Simulation summary

1. amorphous InGaZnO4 (cooled at 270 K/ps), 12 O atoms (those within 4 Å of the defect) at an O vacancy (charge 0; the missing O was bonded to 2 In and 1 Zn; nearest metals Zn at 1.7 Å, In at 1.9 Å, In at 2.4 Å, Zn at 2.9 Å and Zn at 3.1 Å): r2SCAN (remark: not checked against measurements; a learned potential made the glass) average initial-state O 1s BE shift vs. the same atoms in the defect-free cell 0.13 eV